Calculated properties

MgCoSb6 (C2/m) by r²SCAN+rVV10 -> density 6.37 g/cm³, decomposition energy ΔE<sub>d</sub> (compound minus competing phases) 99 meV/atom, cohesive energy E<sub>c</sub> 3.03 eV atom⁻¹, DOS at E<sub>F</sub> 0.15 per eV per atom
MgTaN<sub>2</sub> (P6<sub>3</sub>/mmc) by r²SCAN (remark: the magnetic order is undecided) -> total magnetic moment per atom 0.2 μB per atom
K2Si2O5·3H2O (R32) by r²SCAN+rVV10 -> cell volume per atom 11 A^3/atom
MnB<sub>3</sub> (P-6m2) by r²SCAN -> cell volume per atom 7 A^3/atom